HZO (HfZrO<sub>4</sub>) (Pmmn, no. 59), neutral vacancy on the oxygen sublattice (site 3 of 4), 48-atom simulation cell, with respect to the elemental phases | PBEsol (remark: doubtful: it includes the strain energy of another functional's geometry) | E<sub>f</sub> 6.32 eV